Computed values

Y₃Sc₃In₂N₈ in P2/m, C replacing N (next to 1 In, 2 Sc and 3 Y), substituted fraction x = 1/16
functional: r²SCAN+D3(BJ)-ATM
substitution energy: 4.01 eV